Calculated properties

crystal & symmetry & case & method & result \\
\hline
RuRh$_3$ & I4/mmm & - & r²SCAN & density of states within about 0.2 eV of the Fermi energy 1.182 states/eV per atom; average electron speed at the Fermi level 4.999 10⁵ m/s; isotropically averaged Drude plasma energy 8.759 eV; ħω_p,ab 8.984 eV; intraband plasma energy for polarisation parallel to the c axis 8.290 eV; ⟨ρλ⟩ (orientational average) 3.931 10⁻¹⁶ Ω m² \\
Sb$_4$GaNAs$_4$ & I$\bar{4}$ & - & rev-vdW-DF2 & density of states within about 0.2 eV of the Fermi energy 0.211 states/eV per atom \\
Co$_2$PdSn$_4$ & R$\bar{3}$m & (0001)-plane biaxial strain: +2.25% & HSE03 & density of states within about 0.2 eV of the Fermi energy 0.476 states/eV per atom; strain-induced change in total energy 11.01 meV atom⁻¹; average in-plane stress (tensile positive) 3.944 GPa \\
RuPt & P4/nmm & - & vdW-DF-cx & density of states within about 0.2 eV of the Fermi energy 0.868 states/eV per atom; average electron speed at the Fermi level 5.351 10⁵ m/s \\